At the r2SCAN+SOC level, the (10-11) face of Au3Cu (#194) (thickness t = 10.1 Å) (remark: doubtful: it includes the strain energy of another functional's geometry) shows a surface energy of 1.11 J m⁻².

According to DFT (PBEsol), the (0 1 0) face of TaRuSi (#11) (thickness t = 7.4 Å) has a surface energy of 3.03 J m⁻².

According to vdW-DF-cx, the (11-20) face of Cd3S2Te (#156) (thickness t = 4.3 Å) (remark: doubtful: it includes the strain energy of another functional's geometry) has a surface energy of 0.38 J m⁻².

According to vdW-DF3-opt2, the (1 0 0) face of TiNbSb (#129) (thickness t = 8.8 Å) (remark: doubtful: it includes the strain energy of another functional's geometry) has a surface energy of 1.90 J m⁻².

According to DFT (PBEsol), the (11-20) face of MnFe2Ni (#166) (thickness t = 4.9 Å) (remark: doubtful) has a surface energy of 3.04 J m⁻².

According to DFT (PBEsol), the (110) surface of Sr2Zr3O8 (C2/m) (5.6 Å film) has a surface energy of 1.02 J m⁻².

At the r2SCAN+D3(BJ)-ATM level, the (0 1 0) face of BaAs3 (#14) (thickness t = 11.7 Å) shows a surface energy of 0.58 J m⁻².

According to HSE06 hybrid DFT, the (11-20) face of CdHg2ZnS4 (#156) (thickness t = 8.1 Å) has a surface energy of 0.23 J m⁻².